We ran HSE06 on r2SCAN+rVV10 geometries on non-polar orthorhombic (Pbcn) Hf0.5Zr0.5O2 with Mg on 6.25% of the cation sites and W on 6.25% of the cation sites (stress-free, one quasi-random Hf14Zr14Mg2W2O64 cell) (remark: not checked against measurements) and found that its top of the occupied states relative to that of the polar Pca2_1 phase, anion-aligned is -0.30 eV and its CBM relative to the polar Pca21 phase's CBM, anion-aligned is 0.05 eV.
When monoclinic (P21/c) Hf0.25Zr0.75O2 with Ca on 6.25% of the cation sites and compensating vacancies on 3.12% of the O sites (stress-free, one quasi-random Zr23Hf7Ca2O62 cell) is calculated with HSE06 on r2SCAN+rVV10 geometries (remark: not checked against measurements), the top of the occupied states relative to that of the polar Pca2_1 phase, anion-aligned is -0.01 eV and the CBM relative to the polar Pca21 phase's CBM, anion-aligned is 0.14 eV.
We ran HSE06 on r2SCAN+rVV10 geometries on non-polar o-HfO$_{2}$ (Pbcn) containing La on 6.25% of the cation sites, charge-balancing vacancies on 1.56% of the O sites and excess uncompensated vacancies on 3.12% of the O sites (fully relaxed, single Hf$_{30}$La$_{2}$O$_{61}$ SQS) (remark: not checked against measurements; an electronic state is unsure) and found that its top of the occupied states relative to that of the polar Pca2_1 phase, anion-aligned is -0.24 eV and its CBM relative to the polar Pca21 phase's CBM, anion-aligned is -0.42 eV.
When P21/c-phase ZrO$_{2}$ with 3.12% of the cation sites taken by Y and 1.56% of the anion sites taken by Cl (fully relaxed, single Zr$_{31}$YO$_{63}$Cl SQS) is calculated with HSE06 on r2SCAN+rVV10 geometries (remark: not checked against measurements), the top of the occupied states relative to that of the polar Pca2_1 phase, anion-aligned is -0.07 eV and the CBM relative to the polar Pca21 phase's CBM, anion-aligned is -0.17 eV.
We ran HSE06 on r2SCAN+rVV10 geometries on lanthanum and molybdenum co-doped Hf$_{0.5}$Zr$_{0.5}$O$_{2}$, antipolar orthorhombic phase (Pbca), at 12.5% and 6.25% of cation sites, respectively (fully relaxed, single Hf$_{13}$Zr$_{13}$La$_{4}$Mo$_{2}$O$_{64}$ SQS) (remark: not checked against measurements) and found that its top of the occupied states relative to that of the polar Pca2_1 phase, anion-aligned is 0.09 eV and its CBM relative to the polar Pca21 phase's CBM, anion-aligned is -0.05 eV.
We ran HSE06 on r2SCAN+rVV10 geometries on antipolar orthorhombic (Pbca) HfO2 with Y on 6.25% of the cation sites and Mo on 3.12% of the cation sites (stress-free, one quasi-random Hf29Y2MoO64 cell) (remark: not checked against measurements) and found that its top of the occupied states relative to that of the polar Pca2_1 phase, anion-aligned is -0.13 eV and its CBM relative to the polar Pca21 phase's CBM, anion-aligned is -0.04 eV.
We ran HSE06 on r2SCAN+rVV10 geometries on P21/c-phase Hf$_{0.5}$Zr$_{0.5}$O$_{2}$ with 6.25% of the cation sites taken by Al and 3.12% of the anion sites taken by Cl (fully relaxed, single Hf$_{15}$Zr$_{15}$Al$_{2}$O$_{62}$Cl$_{2}$ SQS) (remark: not checked against measurements) and found that its top of the occupied states relative to that of the polar Pca2_1 phase, anion-aligned is -0.02 eV and its CBM relative to the polar Pca21 phase's CBM, anion-aligned is -0.18 eV.